Calculated properties

[HSE12s] monoclinic NbTe2 (C2/m), Cd substituting for Nb (site 2 of 2), 1 in 9: density of states within about 0.4 eV of the Fermi energy = 0.385 states/eV per atom
[MS-B86bl] GaFe4Ti5 (P4/mmm), V_{Ga}^×, 40-atom supercell: density of states within about 0.4 eV of the Fermi energy = 0.438 states/eV per atom
[r2SCAN+SOC] ZnAg2AsS4 (I-4) (remark: doubtful: the cell's symmetry or starting geometry may have kept it from a lower structure): density of states within about 0.4 eV of the Fermi energy = 0.303 states/eV per atom
[PBEsol] GeSi11C2 (Cm), N_{C} (site 1 of 2), 1 out of 6 (remark: doubtful: the cell isn't fully relaxed): density of states within about 0.4 eV of the Fermi energy = 0.096 states/eV per atom
[r2SCAN] Ir3La2MgGe4 (C222): density of states within about 0.4 eV of the Fermi energy = 0.541 states/eV per atom
[PBEsol] Ni2YSiP (I4mm), Si_{Ni}^×, 25-atom supercell: density of states within about 0.4 eV of the Fermi energy = 0.355 states/eV per atom
[SOGGA11] Ni7Fe5Mn2 (P4/mmm), Co_{Ni} (site 1 of 4), dopant: Co, 14.3%: density of states within about 0.4 eV of the Fermi energy = 1.204 states/eV per atom, spin polarisation in the vicinity of the Fermi level = 0.42 %, net μ_spin per cell = 16.41 μ_B, maximum atom-resolved spin moment = 2.390 μ_B
[HSEsol] Pd4In3Al (P4/mmm) (remark: doubtful): density of states within about 0.4 eV of the Fermi energy = 0.231 states/eV per atom
[HSE06] CrAlLa6O2 (Fm-3m): density of states within about 0.4 eV of the Fermi energy = 0.660 states/eV per atom, spin polarisation in the vicinity of the Fermi level = -3.90 %, maximum atom-resolved spin moment = 4.042 μ_B
[HSE03] W3NbS3Se5 (Cm): density of states within about 0.4 eV of the Fermi energy = 0.248 states/eV per atom
[HSE06] Sn2Rh2Sr (Cmme), Sb_{Sn} (5-fold site), 1 out of 12: density of states within about 0.4 eV of the Fermi energy = 0.470 states/eV per atom
[PBEsol] Ba3Mg4Zn4 (I-42m), neutral Mg-on-Zn antisite, 33-atom cell: density of states within about 0.4 eV of the Fermi energy = 0.788 states/eV per atom
[r2SCAN] Cu2Ru3TaTi4 (Cm), Ru_{Ti}^× (site 3 of 4), 30-atom supercell: density of states within about 0.4 eV of the Fermi energy = 0.645 states/eV per atom
[HSE06] ScIn2S4 (Imma), neutral Sc interstitial, 28-atom cell: density of states within about 0.4 eV of the Fermi energy = 0.153 states/eV per atom
[OFR2] Ni3Co3PdMn (Pm): density of states within about 0.4 eV of the Fermi energy = 1.018 states/eV per atom, spin polarisation in the vicinity of the Fermi level = -59.30 %, maximum atom-resolved spin moment = 3.468 μ_B
[MGGAC] Sn2Al3CoY3 (P31m): density of states within about 0.4 eV of the Fermi energy = 0.325 states/eV per atom